DFT results

We ran PET-OMat-S (machine-learned potential) on orthorhombic Mn4NiZn5 in Cmmm, #65 and found that its lowest zone-centre optic mode frequency (negative when imaginary) is -41.61 cm-1.
When orthorhombic InB2N3 in Cmc21, #36 ((100) plane strained biaxially by +0.75%) is calculated with DFT-PBEsol, the lowest zone-centre optic mode frequency (negative when imaginary) is 86.70 cm-1.
We ran DFT-PBE on PbSrTi2O6 in Pmm2 and found that its lowest zone-centre optic mode frequency (negative when imaginary) is 74.30 cm-1.
We ran Tersoff (force field) on zinc blende SiGe (under biaxial strain of +1% in the (001) plane, other dimensions fixed) and found that its lowest zone-centre optic mode frequency (negative when imaginary) is 433.4 cm-1.
We ran DFT-PBEsol on rhombohedral lanthanum gallium oxide ((0001) plane strained biaxially by -0.75%) and found that its lowest zone-centre optic mode frequency (negative when imaginary) is -47.63 cm-1.
When ScYN2 in P4/mmm is calculated with PET-MAD-S 1.6 (machine-learned potential), the lowest zone-centre optic mode frequency (negative when imaginary) is 36.76 cm-1.
We ran DFT-r2SCAN on cubic hafnium(IV) oxide and found that its lowest zone-centre optic mode frequency (negative when imaginary) is 244.7 cm-1.
We ran WC on orthorhombic HfWO5 in Pmma, #51 and found that its lowest zone-centre optic mode frequency (negative when imaginary) is -160.2 cm-1.
We ran r2SCAN+D3(BJ)-ATM on rhombohedral InGaSe2 in R3m, #160 and found that its lowest zone-centre optic mode frequency (negative when imaginary) is 48.69 cm-1.
We ran PET-OMat-S (machine-learned potential) on CuPt-type InGaAs2 and found that its lowest zone-centre optic mode frequency (negative when imaginary) is 41.97 cm-1.
When ZrTi3Si3Ge in Pm is calculated with PET-OMAD-S (machine-learned potential), the lowest zone-centre optic mode frequency (negative when imaginary) is 139.5 cm-1.
When Ca3In in Fm-3m (-0.75% biaxial strain in the (111) plane) is calculated with DFT-PBEsol, the lowest zone-centre optic mode frequency (negative when imaginary) is 83.77 cm-1.
We ran DFT (LDA) on orthorhombic TaRe in Cmmm, #65 (under uniaxial strain of +0.5% in the [010] direction) and found that its lowest zone-centre optic mode frequency (negative when imaginary) is 141.9 cm-1.
When Sc3CdC in Pm-3m is calculated with DFT-PBE, the lowest zone-centre optic mode frequency (negative when imaginary) is 119.6 cm-1.
We ran PET-MAD-S 1.6+D3(BJ) (machine-learned potential) on vacancy-ordered double perovskite dicesium tin hexaiodide ((001) plane strained biaxially by -1%) and found that its lowest zone-centre optic mode frequency (negative when imaginary) is 11.71 cm-1.
When D022 tantalum trialuminide is calculated with PET-OMAD-S (machine-learned potential), the lowest zone-centre optic mode frequency (negative when imaginary) is 168.0 cm-1.
When Cu2InAlO4 in P-3m1 (+2% biaxial strain in the (10-10) plane, other dimensions held) is calculated with DFT-PBEsol, the lowest zone-centre optic mode frequency (negative when imaginary) is 59.44 cm-1.
When α-zirconium in P63/mmc, #194 is calculated with DFT-PBE, the lowest zone-centre optic mode frequency (negative when imaginary) is 75.34 cm-1.
When Nb2CN in P-3m1 (+1% biaxial strain in the (0001) plane) is calculated with PET-OMat-S (machine-learned potential), the lowest zone-centre optic mode frequency (negative when imaginary) is 162.6 cm-1.
When rhombohedral InB2P3 in R3, #146 is calculated with PET-MAD-S 1.6 (machine-learned potential), the lowest zone-centre optic mode frequency (negative when imaginary) is 102.4 cm-1.
When trigonal Zn2SSe in P3m1, #156 ((0001) plane strained biaxially by -1.5%) is calculated with DFT-PBE, the lowest zone-centre optic mode frequency (negative when imaginary) is 55.95 cm-1, the mean electronic dielectric constant ε_∞ is 6.487 and the directionally averaged long-wavelength refractive index is 2.547.
We ran DFT-PBEsol on monoclinic CdHgZn2S4 in Cm, #8 and found that its lowest zone-centre optic mode frequency (negative when imaginary) is 29.53 cm-1.
We ran DFT-PBEsol on tetragonal Mg2SSe in P4/mmm, #123 (ε = +1.5% along [110], all other strain components zero) and found that its lowest zone-centre optic mode frequency (negative when imaginary) is 85.04 cm-1.
When cubic CaFCl in F-43m, #216 is calculated with DFT (LDA), the lowest zone-centre optic mode frequency (negative when imaginary) is 136.2 cm-1.
When hexagonal NaAuTe in P63/mmc, #194 (under uniaxial strain of -1% in the [0001] direction) is calculated with vdW-DF, the lowest zone-centre optic mode frequency (negative when imaginary) is -26.00 cm-1.
When hexagonal In2GaAlO6 in P-6m2, #187 is calculated with PBEsol+D3(BJ)-ATM, the lowest zone-centre optic mode frequency (negative when imaginary) is 88.00 cm-1.
We ran PET-OMAD-S (machine-learned potential) on rhombohedral PbCdSSe in R3m, #160 and found that its lowest zone-centre optic mode frequency (negative when imaginary) is 20.74 cm-1.
We ran DFT (LDA) on orthorhombic Sn2GeSi in Pmm2, #25 ((001) plane strained biaxially by +2%) and found that its lowest zone-centre optic mode frequency (negative when imaginary) is 52.86 cm-1.
We ran MACE-MPA-0 (machine-learned potential) on hexagonal Ag2CuNbO4 in P-6m2, #187 and found that its lowest zone-centre optic mode frequency (negative when imaginary) is -105.1 cm-1.
When tetragonal aluminium orthophosphate (AlPO4) in I-4, #82 is calculated with MACE-MPA-0 (machine-learned potential), the lowest zone-centre optic mode frequency (negative when imaginary) is 106.5 cm-1.
When a sheet of GeSe (+1% biaxial strain in its plane) is calculated with DFT-PBE, the lowest zone-centre optic mode frequency (negative when imaginary) is 74.12 cm-1.
We ran MACE-MPA-0 (machine-learned potential) on tetragonal Pb2HfZrO6 in P4/mmm, #123 and found that its lowest zone-centre optic mode frequency (negative when imaginary) is -149.0 cm-1.